Simulation summary

thermal ALD of NiAl on Al/Ni-terminated NiAl(110) from NiCp(NO), then AlCl₃, then H₂, doses: 10 Pa for 2 s then 100 Pa for 10 s then 100 Pa for 10 s, with 5 s purges | a mean-field microkinetic model on rev-vdW-DF2 (worse than guessing on published processes) (remark: this model missed its lab check; the model has no sink for the precursor's carbon, so any that stays limits growth; saturation is unsure, as dense layers rebuild the surface; no growth of NiAl, with solid Al2O3 favoured; that may be false, as this functional puts deposition too far uphill) | net Al GPC at 200 °C: 0.00 atoms/nm² | net Ni GPC at 200 °C: 0.00 atoms/nm²